Formula, Space group, System, Functional, Result
tetragonal AlIn2AsSb2, No. 119, "(001)-plane biaxial strain: +4.5%, cell clamped out of plane", PBEsol, strain energy 38.13 meV/atom; average in-plane stress (tensile positive) 4.039 GPa
cubic SnCo2Mn, No. 225, uniaxially strained by +3% along [110], SevenNet-l3i5 (machine-learned potential), strain energy 2.932 meV/atom; axial stress under uniaxial loading (tensile positive) 2.586 GPa
orthorhombic HgCa2F6, No. 71, "(001)-plane biaxial strain: +2.4%, cell clamped out of plane", PET-MAD-S 1.6 (machine-learned potential), strain energy 9.257 meV/atom; average in-plane stress (tensile positive) 4.265 GPa
CaS, P63/mmc, "+1% uniaxial strain along [11-20], other dimensions held", r2SCAN, strain energy 0.692 meV/atom; axial stress under uniaxial loading (tensile positive) 1.075 GPa